Calculated properties

crystal & symmetry & theory & result \\
\hline
MgGa$_{2}$SSe$_{3}$ & No. 1 & HSE06 & computed lowest direct bandgap 3.089 eV; hole effective mass (harmonic mean over directions) 0.495 mₑ \\
Ba$_{4}$Hf$_{3}$SnO$_{12}$ & No. 123 & TM & computed lowest direct bandgap 3.310 eV \\